Simulation summary

Y3In2Al2GaN8 (No. 8), -2.4% uniaxial strain along [100] by DFT-r2SCAN -> volume 11.9 Å³/atom
WGeSi (No. 8) by PET-OMat-S (machine-learned potential) -> formation energy -0.11 eV/atom
Mn3Co3Sn2 (No. 99) by DFT-PBEsol (remark: not the ground state) -> net magnetic moment 1.35 μB/atom
MoZn3 (Pm-3m) by SevenNet-l3i5 (machine-learned potential) -> shear modulus (Hill average) 34.23 GPa, Young's modulus (Hill average) 94.61 GPa, elastic constant C11 148.0 GPa, elastic constant C12 126.6 GPa, elastic constant C44 70.65 GPa, Poisson's ratio (Hill average) 0.382
KSrCO3F (P-6m2), +2% biaxial strain in the (0001) plane, other dimensions held by DFT-PBEsol -> mean electron effective mass 0.59 m_e
Mg2SnGeN4 (No. 7), -2% uniaxial strain along [001] by PET-MAD-S 1.6 (machine-learned potential) -> energy relative to the unstrained cell 3.221 meV/atom, uniaxial stress, positive in tension -3.907 GPa
ordered Sn0.5Ge0.5O2 (No. 113) by DFT-PBEsol -> volume 10.8 Å³/atom
Ta5NbN6 (No. 25) by revTPSS -> calculated band gap 0.00 eV
ordered Cs0.5Na0.5F (No. 123) by GW (G₀W₀@PBE) -> calculated smallest direct gap 7.428 eV
ordered Si0.5Sn0.5 (No. 186) by DFT (LDA) -> hole mass (harmonic mean over directions) 0.135 m_e
CoNiO2 (R-3m), -3.6% biaxial strain in the (0001) plane by DFT-PBEsol -> density of states within about 0.2 eV of the Fermi level 0.453 states/eV per atom, mean Fermi velocity 1.893 10⁵ m/s, spin polarisation near the Fermi level -93.06 %, largest spin moment on one atom 2.234 μB, energy relative to the unstrained cell 14.04 meV/atom, mean in-plane stress, positive in tension -7.688 GPa
ordered Ga0.4Al0.6As (No. 119), -0.8% biaxial strain in the (001) plane by revPBE+D3(BJ) -> mean electron effective mass 0.12 m_e